With HSE06, we obtain for a (110) slab of PdIr₄Nb₅ in P4/mmm (4.0 Å film) (remark: doubtful: it includes the strain energy of another functional's geometry) a surface energy of 2.68 J/m2.

With PBEsol, we obtain for a (11-20) slab of InPd₂Ti in P6₃/mmc (8.7 Å film) a surface energy of 1.66 J/m2.

Calculations on a (0001) slab of AlTaSi in P3₂12 (11.2 Å film) with HSE06 (remark: doubtful: it includes the strain energy of another functional's geometry) yield a surface energy of 2.21 J/m2.

Calculations on a (111) slab of GaMg₃ in Pm-3m (5.0 Å film) with LDA (remark: doubtful: it includes the strain energy of another functional's geometry) yield a surface energy of 0.70 J/m2.

With r2SCAN-L, we obtain for the (110) surface of Sc3BiTe2 in I4/mmm (11.7 Å film) (remark: doubtful: it includes the strain energy of another functional's geometry) a surface energy of 0.32 J/m2.

Calculations on a (010) slab of Bi₃SbTe₆ in P2₁/m (6.5 Å film) with HSE06 (remark: doubtful: it includes the strain energy of another functional's geometry) yield a surface energy of 0.33 J/m2.

With TM, we obtain for a (100) slab of Pd₈Mo in I4/mmm (8.2 Å film) (remark: doubtful: it includes the strain energy of another functional's geometry) a surface energy of 2.30 J/m2.

With PBEsol, we obtain for a (110) slab of RuMoHf₂ in P4/mmm (9.1 Å film) a surface energy of 2.53 J/m2.

Calculations on a (110) slab of In₃HfSc₂ in P4/mmm (4.5 Å film) with HSE06 (remark: doubtful: it includes the strain energy of another functional's geometry) yield a surface energy of 1.15 J/m2.

Calculations on a (11-20) slab of AlNb₄GeC₂ in P-6m2 (7.9 Å film) with HSE06 (remark: doubtful: it includes the strain energy of another functional's geometry) yield a surface energy of 2.63 J/m2.

Calculations on a (111) slab of Rh₆Ca₂B in Fm-3m (14.0 Å film) with BEEF-vdW (remark: doubtful: it includes the strain energy of another functional's geometry) yield a surface energy of 1.45 J/m2.

With HSE06, we obtain for the (11-20) surface of Ta2Nb2CN3 in P-3m1 (6.1 Å film) (remark: doubtful: it includes the strain energy of another functional's geometry) a surface energy of 2.56 J/m2.

Calculations on the (101) surface of Au5Cu4Ge in P4/mmm (6.1 Å film) with vdW-DF (remark: doubtful: it includes the strain energy of another functional's geometry) yield a surface energy of 1.02 J/m2.

Calculations on a (100) slab of ScLiK₂Cl₆ in I4/m (3.4 Å film) with MACE-MPA-0+D3(BJ) (machine-learned potential) yield a surface energy of 0.45 J/m2.

With PET-MAD-S 1.6 (machine-learned potential), we obtain for a (110) slab of ZnRhIrSi in F-43m (10.4 Å film) a surface energy of 1.59 J/m2.

Calculations on a (10-11) slab of Ag₂Pt in P-3m1 (9.2 Å film) with r2SCAN+SOC (remark: doubtful: it includes the strain energy of another functional's geometry) yield a surface energy of 1.47 J/m2.